DFT results

Formula; Symmetry; System; Functional; Result; lab value
AlGaN6Sc4; C2/m; (001) biaxial strain, ε = +2.4%; GGA-PBE; mean atomic volume 11.2 Å³ per atom; -
aluminium niobate; Cmmm; -; LDA; static dielectric constant ε0 142.7; AlNbO4 (C2/m): static permittivity = 12 (ceramic, at microwave frequency)
PbZnSSe; P3m1; at 2 GPa; GGA-PBE; mean atomic volume 27.7 Å³ per atom; -
Sc2InAl2N5; Imm2; Imm2 order with 68% unlike pairs; r²SCAN; calculated bandgap 1.74 eV; -